Task: estimate the r2SCAN result for CuSn₂Te₃ [Immm] (+3.6% uniaxial strain along [100]).
Answer: calculated Eg 0.0 eV

Task: estimate the r2SCAN result for Pt3Ni2Al [Cmmm].
Answer: total magnetic moment per atom 0.4 μB/atom

Q: What does HSE06 give for ordered Hg₀.₂Zn₀.₈S₀.₄Te₀.₆ [Cm]?
A: The calculated Eg is 1.5 eV.

Q: What does r2SCAN give for SrCoInO₆ [P3̄1c] (remark: doubtful: two programs disagree under PBEsol)?
A: The density of states N(E) averaged over approximately EF ± 0.4 eV is 0.597 states/eV per atom, the spin polarisation in the vicinity of the Fermi level is -99.90 % and the highest spin magnetic moment among all atomic sites is 1.345 μ_B.